Simulation summary

Within HSE06 (partly with r²SCAN force constants) + T-matrix and Boltzmann transport, interstitial C in wurtzite AlN (P63mc) (charge -2, no free-carrier scattering, 1e20 defects/cm³, averaged over directions) (remark: the same calculation in r2SCAN missed its lab check on dopants that give free carriers; the defect's scattering is probably a little low; from a small supercell, whose images affect the defect strongly) is found to have a lattice thermal conductivity at 200 K of 199 W/(m K), a lattice thermal conductivity at 400 K of 109 W/(m K) and a lattice thermal conductivity at 600 K of 78.7 W/(m K).
Within PBEsol (partly with r²SCAN force constants) + T-matrix and Boltzmann transport, V on In's site in bixbyite In2O3 (Ia-3) (C2-symmetric In site, charge +2, no free-carrier scattering, 1e20 defects/cm³) (remark: the same calculation in r2SCAN missed its lab check on dopants that give free carriers; the defect's scattering is probably a little low) is found to have a lattice thermal conductivity at 200 K of 16.7 W/(m K), a lattice thermal conductivity at 400 K of 8.07 W/(m K) and a lattice thermal conductivity at 600 K of 5.58 W/(m K).
Zn substituting for Mg (ZnMg) in rock-salt MgO (charge q = 0, n_def = 1×10²⁰ cm⁻³) was studied in HSE06 (partly with r²SCAN force constants) + T-matrix and Boltzmann transport (remark: the same calculation in r2SCAN missed its lab check), where its lattice thermal conductivity at 200 K equals 70.2 W/(m K), its lattice thermal conductivity at 400 K equals 34.8 W/(m K) and its lattice thermal conductivity at 600 K equals 22.3 W/(m K).
Na at an interstitial site (Na_i) in cubic diamond (C) (defect charge +1, concentration 1e20 cm⁻³, carrier-phonon scattering not included) was studied in PBEsol (partly with r²SCAN force constants) + T-matrix and Boltzmann transport (remark: the same calculation in r2SCAN missed its lab check on dopants that give free carriers; from a small supercell, whose images affect the defect strongly), where its lattice thermal conductivity at 200 K equals 1250 W/(m K), its lattice thermal conductivity at 400 K equals 435 W/(m K) and its lattice thermal conductivity at 600 K equals 344 W/(m K).
Within HSE06 (partly with r²SCAN force constants) + T-matrix and Boltzmann transport, Ge on Al's site in zinc-blende AlP (F-43m) (charge +1, no free-carrier scattering, 1e20 defects/cm³) (remark: the same calculation in r2SCAN missed its lab check on dopants that give free carriers; the defect's scattering is probably a little low) is found to have a lattice thermal conductivity at 200 K of 94.9 W/(m K), a lattice thermal conductivity at 400 K of 49.9 W/(m K) and a lattice thermal conductivity at 600 K of 34.0 W/(m K).
Within r²SCAN + T-matrix and Boltzmann transport, a substitutional Rh impurity (RhSi) in diamond cubic Si (No. 227) (defect charge +1, concentration 1e20 cm⁻³, carrier-phonon scattering not included) (remark: this method missed its lab check on dopants that give free carriers) is found to have a lattice thermal conductivity at 200 K of 108 W/(m K), a lattice thermal conductivity at 400 K of 60.5 W/(m K) and a lattice thermal conductivity at 600 K of 43.0 W/(m K).
Interstitial Mo in 4H-SiC (P63mc) (4H polytype, neutral, 1e20 defects/cm³, averaged over directions) was studied in PBEsol (partly with r²SCAN force constants) + T-matrix and Boltzmann transport (remark: the same calculation in r2SCAN missed its lab check; from a small supercell, whose images affect the defect strongly; the force constants are rough), where its lattice thermal conductivity at 200 K equals 222 W/(m K), its lattice thermal conductivity at 400 K equals 107 W/(m K) and its lattice thermal conductivity at 600 K equals 76.3 W/(m K).
Within r²SCAN + T-matrix and Boltzmann transport, Y on In's site in zinc-blende InP (F-43m) (neutral, 1e20 defects/cm³) (remark: this method missed its lab check) is found to have a lattice thermal conductivity at 200 K of 38.7 W/(m K), a lattice thermal conductivity at 400 K of 21.5 W/(m K) and a lattice thermal conductivity at 600 K of 14.7 W/(m K).